Computed values

Formula  Space group  Functional  Density [g/cm³]  Energy above competing phases [meV/atom]  Cohesive energy [eV/atom]  States at Fermi level [per eV per atom]
TlMn3S6  P-3m1, no. 164  DFT-r2SCAN  4.70  30  3.68  0.29